amorphous In-Ga-Zn oxide (In:Ga:Zn = 4:1:1), O atom (bonded to 2 In and 1 Ga; 3.05 Å from the defect) at an O vacancy (charge 0; the missing O was bonded to 3 In; nearest metals In at 1.7 Å, In at 2.1 Å, In at 2.5 Å, In at 3.1 Å and In at 3.1 Å) by r²SCAN (remark: not checked against measurements; a learned potential made the glass; it may ionize in a larger cell; with the core hole its sign may differ) → initial-state O 1s binding-energy shift (relative to its element's mean in the defect-free film) -0.01 eV, initial-state O 1s binding-energy shift (relative to the same atom without the defect) 0.17 eV
gaseous Rh(CO)2(NO), name: dicarbonyl(nitrosyl)rhodium by binary-encounter-Bethe (BEB) theory on Hartree-Fock orbitals with an ωB97M-V threshold (remark: not checked against measurements) → electron-impact ionization rate coefficient (Maxwellian electrons, kT = 2 eV) 4e-16 m³/s
InF₃(011̄2) surface, reaction In* + CH3CN(g) → In(CH3CN)* at a top In atom (originally bonded to 6 F), 1.17 nm² cell by rev-vdW-DF2//r2SCAN+rVV10 (remark: not checked against measurements) → reaction energy of the ligand's uptake -0.80 eV
iridium oxide [P4₂/mnm], vacancy-mediated Os diffusion, on Ir's site, paired with a vacancy of Ir by PBEsol on r2SCAN geometries (remark: the same calculation in r2SCAN missed its lab check) → activation energy of diffusion at a fixed vacancy concentration 4.65 eV
single Sr atom on free-standing monolayer 1H-MoSe₂ with a V_MoSe6 vacancy complex (one Mo and its six Se neighbours missing), where it lands by r2SCAN+rVV10 → Bader charge of Sr 1.50 e, Hirshfeld moment of Sr 0.00 μB, net spin moment 0.0 μB, shortest Sr-Se distance 3.19 Å, shortest Sr-Mo distance 3.71 Å
the aqueous oxidation of the Ga-P bond of Ga(OH)2(H2O)-PH2 (a cluster model of GaP) by Br2, 3 further explicit waters, etchant at 1 mol/L, multistep oxidation by ωB97M-V/SMD//B3LYP-D4 (remark: this method missed its lab check; no saddle was found, so a constrained structure stands in for it; includes the metal's uptake of water; the metal may hold too few waters) → Gibbs energy of the second transition state relative to the separated reactants (Ga-P breaks, 25 °C) -158.7 kJ/mol
α-quartz silica [P3₂21], Ge_Si-V_O pair, net spin 1 μB at charge -1 and 0 μB at charge -2 by r²SCAN (remark: the same atoms are lower as another defect; such energies were too low in their lab check) → vertical photoionization energy (electron release from charge -2) 1.57 eV, vertical emission energy if radiative (hole capture at charge -2) 5.04 eV
interstitial-type O defect near the interface of an orthorhombic Hf₀.₅Zr₀.₅O₂(100) layer on non-crystalline SiO₂, 3.0 Å into the orthorhombic Hf0.5Zr0.5O2 from interface 2, bonded to 1 Hf + 2 Zr at charge +1, bonded to 1 Hf + 2 Zr at charge -2 by HISS (remark: one site in one model; the defect moves or rebonds away from this site; its depth differs with its charge; the same calculation in HSE06 missed its lab check) → effective correlation energy U (charge -1) -1.43 eV
amorphous GaZnO_x (Ga/Zn = 1/5), H atom (neighbours Zn at 1.61 Å (which has 4 O), Zn at 1.62 Å (3 O); nearest O at 2.58 and 2.71 Å) at interstitial H (charge -1; as H on metal; nearest metals Zn at 1.6 Å, Zn at 1.6 Å, Zn at 2.8 Å, Zn at 2.9 Å and Zn at 3.2 Å) by HSE06 on r2SCAN geometries (remark: such values missed their lab check, which had only other elements; a learned potential made the glass; usually not the lowest form at this charge; includes a lasting rearrangement of the glass) → quadrupole coupling C_Q of ²H 0.097 MHz, field-gradient asymmetry η 0.20
amorphous InZnO_x (In/Zn = 1/2), O atom (bonded to 3 In; 3.34 Å from the defect) at an O vacancy holding two H (charge 0; as two H on metals; the missing O was bonded to 2 In and 2 Zn; nearest metals In at 2.1 Å, Zn at 2.2 Å, Zn at 2.4 Å, In at 2.8 Å and Zn at 3.0 Å) by r²SCAN (remark: such values missed their lab check; a learned potential made the glass; includes a lasting rearrangement of the glass) → quadrupole coupling C_Q of ¹⁷O 5.17 MHz, field-gradient asymmetry η 0.85
CF₃C(O)CC(CF₃)O adsorbed on the Ir (100) facet by rev-vdW-DF2 → net Bader charge on the adsorbate -1.21 e, work function change on adsorption (one adsorbate per 1.86 nm²) 0.14 eV, highest harmonic wavenumber of the adsorbate 1466 cm-1
HCOOH* → COOH* + H* on Cp-precovered Rh(111) (1.3 Cp/nm²), 1.57 nm² cell by rev-vdW-DF2 (remark: this method missed its lab check on clean surfaces' barriers) → activation barrier from the adsorbed reactant 0.32 eV, reverse activation barrier from the separately adsorbed products 1.05 eV
gaseous Cr(CO)4(SMe2), name: tetracarbonyl(dimethyl sulfide)chromium by binary-encounter-Bethe (BEB) theory on G0W0 levels//ωB97X-D3(BJ) (remark: not checked against measurements) → electron-impact ionization rate coefficient (Maxwellian electrons, kT = 2 eV) 1.2e-15 m³/s, electron-impact ionization rate coefficient (Maxwellian electrons, kT = 3 eV) 6.7e-15 m³/s, electron-impact ionization rate coefficient (Maxwellian electrons, kT = 5 eV) 3.6e-14 m³/s, electron-impact ionization rate coefficient (Maxwellian electrons, kT = 10 eV) 1.8e-13 m³/s
hafnia [Pca2₁], Al_Hf-Ti_Hf pair, in its lowest form at each charge by r²SCAN (remark: the pair may not be bound; the supercell may bias an open shell's anisotropy; not checked against measurements) → slope of the formation energy with tensile biaxial strain in the (001) plane (charge -2, Fermi level at the valence band top) -25 meV/%, slope of the formation energy with tensile strain under uniaxial stress along [100] (charge -2, Fermi level at the valence band top) -21 meV/%
Al–N bond cleavage in Al(NH₂)₂(NH₃)-NHAl(NH₂)₂(NH₃) (a cluster model of AlN) by F⁻ in aqueous solution, 3 further explicit waters, etchant at 1 mol/L, an alternative to the lowest path found, a path on which the metal first binds the new group by ωB97M-V/SMD//B3LYP-D4 (remark: this method missed its lab check; the metal has fewer neighbors than in many solids, so may react far more easily than its film; the metal may hold too few waters; ωB97M-V's barriers on metals are below measured ones; forms with a further bridge, which can be much lower, were left out) → Gibbs energy barrier at 25 °C (largest rise from the reactants or any minimum reached first) 63.2 kJ/mol
gallium arsenide [F4̄3m], H interstitial at the Ga core of the vacancy-type Frank partial, Burgers vector 1/3⟨111⟩, line along ⟨110⟩, fault plane (111), lowest core structure found, one defect per 16.0 Å of line by HSE06 on r2SCAN geometries (remark: not checked against measurements; includes the potential of a charged line, which depends on the cell) → transition level above the bulk valence band (+1/-1, at the core) 0.79 eV